Calculated properties

PBEsol predicts that Rb₄OBr₂ (I4/mmm, No. 139) has a ΔE_f of -1.5 eV/atom.

HSE06 predicts that V_Cu× in K₄AuCuAs₂ (C2/m, No. 12) (32 atoms per supercell) has a computed widest band gap in the vicinity of the Fermi level of 1.256 eV and a computed E_LUMO − E_HOMO of 0.000 eV.

HSEsol gives V_Pt× in Cu3Au-type MgPt₃ (32 atoms per supercell) an electronic density of states near the Fermi level (within about 0.4 eV) of 0.605 states/eV per atom.

revTPSS predicts that Cu3Au-type TaIr₃ has an electronic density of states near the Fermi level (within about 0.4 eV) of 0.385 states/eV per atom.

r2SCAN+rVV10 gives Zn_Cu (site 1 of 2) in Sc₄CoCu₃ (P4/mmm, No. 123) (substituted fraction x = 1/12) (remark: doubtful) a net spin magnetic moment per cell of 2.411 μB.

HSE06 gives PtBi₂Se(112̄0) (R3̄m, No. 166) (film 5.9 angstroms in thickness) (remark: doubtful: it includes the strain energy of another functional's geometry) a surface energy per unit area of 0.5 J m⁻².

PBEsol predicts that V_O× (next to 1 Hf and 2 Sn) in HfSnO₄ (Pmmm, No. 47) (24 atoms per supercell, pure elements as reference) has a formation energy E_f of 4.4 eV.

r2SCAN+rVV10 gives V_Ni× in TiRh₂Ni (P4/mmm, No. 123) (32 atoms per supercell) an electronic density of states near the Fermi level (within about 0.4 eV) of 0.897 states/eV per atom.

LDA predicts that AgCu₂Al(110) (P4mm, No. 99) (film 8.7 angstroms in thickness) has a workfunction of 4.9 eV.

LDA gives I substituting for Se in MgHg3Se4 (P-43m) (1 in 16) a computed E_LUMO − E_HOMO of 0.000 eV.

PBEsol predicts that Zr_Ti in TiCo₂Pt (P4₂/mmc, No. 131) (substituted fraction x = 1/8) has a substitutional energy of 0.3 eV.

HSE06 gives GaAl₂BN₄(100) (I4̄, No. 82) (film 6.3 angstroms in thickness) (remark: doubtful: a missing or small moment may come from starting with too little spin, or none) a computed direct gap E_g,dir of 0.388 eV.